{"compound": "Yb-substituted wurtzite GaN (4.17% cation-site substitution)", "system": "stress-free, one quasi-random Ga46Yb2N48 cell, lowest unconstrained path found for polarization reversal in 48 formula units", "method": "DFT (r2SCAN)", "remark": "not checked against measurements", "activation barrier for ferroelectric switching [meV per formula unit]": 108.2}